Simulation summary

| Compound | Symmetry | Case | Theory | Remark | Result |
|---|---|---|---|---|---|
| tetragonal Al6 Nb1 W1 | No. 123 | - | DFT-PBE | - | DOS within ~0.2 eV of EF 0.414 states/eV per atom |
| orthorhombic Pb1 Se1 Te1 Zn1 | No. 69 | at a pressure of 4 GPa | DFT-PBE | - | DOS within ~0.2 eV of EF 0.423 states/eV per atom |
| orthorhombic Al1 Au1 O6 Sn2 | No. 25 | at a pressure of 5 GPa | DFT-PBE | doubtful | DOS within ~0.2 eV of EF 0.170 states/eV per atom |
| cubic C1 N3 Zr4 | No. 221 | +2.4% biaxial strain in (001), no Poisson relaxation | r²SCAN+D3(BJ)-ATM+SOC | - | DOS within ~0.2 eV of EF 0.292 states/eV per atom |
| tetragonal Co1 F6 K2 Ni1 | No. 123 | (001) biaxial strain, ε = +0.5% | DFT-PBEsol | doubtful: the run may have ended in a false, metastable or unconverged electronic or spin state | DOS within ~0.2 eV of EF 0.781 states/eV per atom; spin polarization near the Fermi level -66.37 %; maximum local spin moment 2.617 μB; strain energy Es 0.157 meV/atom; average in-plane normal stress (+ tensile, − compressive) 1.541 GPa |
| cubic Ag2 Cd1 | No. 227 | - | DFT-PBE | - | DOS within ~0.2 eV of EF 0.324 states/eV per atom |
| monoclinic Ge3 Pt1 Ru3 Si1 | No. 6 | - | DFT-PBEsol | - | DOS within ~0.2 eV of EF 0.491 states/eV per atom |
| SrScSn2Si2 | Amm2 | -1% biaxial strain in the (001) plane | DFT-PBE | - | DOS within ~0.2 eV of EF 0.443 states/eV per atom |
| Pb2ZrRuO6 | Pmm2 | - | DFT-PBE | - | DOS within ~0.2 eV of EF 0.295 states/eV per atom; spin polarization near the Fermi level -51.23 %; maximum local spin moment 1.337 μB |
| tetragonal C4 Mo3 Nb3 | No. 99 | at a pressure of 7.5 GPa | DFT-r2SCAN | - | DOS within ~0.2 eV of EF 0.456 states/eV per atom |
| Hf5C2N3 | C2/m | - | DFT (LDA) | - | DOS within ~0.2 eV of EF 0.219 states/eV per atom |
| tetragonal ordered Hf0.5Ti0.5N | No. 123 | at a pressure of 2.5 GPa | DFT-PBEsol | - | DOS within ~0.2 eV of EF 0.387 states/eV per atom; Fermi-surface average of vF 7.753 10⁵ m/s |
| Co3In2P2 | R-3m | - | DFT-r2SCAN | - | DOS within ~0.2 eV of EF 0.855 states/eV per atom |
| hexagonal Ba2 Cu1 S3 | No. 174 | - | DFT-r2SCAN | - | DOS within ~0.2 eV of EF 1.024 states/eV per atom |
| monoclinic C2 Ge2 Si3 Ta1 | No. 6 | - | LAK | - | DOS within ~0.2 eV of EF 0.272 states/eV per atom |
| Au3Ag3Bi2 | Pmm2 | - | DFT-r2SCAN | - | DOS within ~0.2 eV of EF 0.329 states/eV per atom |
| tetragonal Cu1 Ru4 Ta2 Ti3 | No. 99 | - | DFT (LDA) | - | DOS within ~0.2 eV of EF 0.477 states/eV per atom |
| rock-salt ScP | Fm-3m | - | DFT-PBEsol | - | DOS within ~0.2 eV of EF 0.131 states/eV per atom |
| rhombohedral ordered Si0.5Ge0.3Sn0.2 | No. 160 | - | DFT (LDA) | - | DOS within ~0.2 eV of EF 0.038 states/eV per atom |
| hexagonal Au5 Ba1 | No. 191 | ε_[1-100] = +4.5%, uniaxial | DFT-PBEsol | doubtful: the k-mesh, or the interpolation on it, may be too coarse | DOS within ~0.2 eV of EF 0.432 states/eV per atom |
| Sn3Si2Ge5 | R3m | +1.6% uniaxial strain along [0001], other dimensions held | DFT-PBE | - | DOS within ~0.2 eV of EF 0.074 states/eV per atom; strain energy Es 2.215 meV/atom; applied uniaxial stress (σ > 0 for tension) 1.702 GPa |
| hexagonal Pd2Si | - | (0001) biaxial strain, ε = -1% | DFT-PBEsol | - | DOS within ~0.2 eV of EF 0.202 states/eV per atom |
| rhombohedral Hg1 Se1 Sn1 Te1 | No. 160 | - | rVV10 | - | DOS within ~0.2 eV of EF 0.431 states/eV per atom; Fermi-surface average of vF 6.856 10⁵ m/s |
| monoclinic ordered PtGe0.5Si0.5 | No. 11 | - | LDA (VWN) | - | DOS within ~0.2 eV of EF 0.263 states/eV per atom |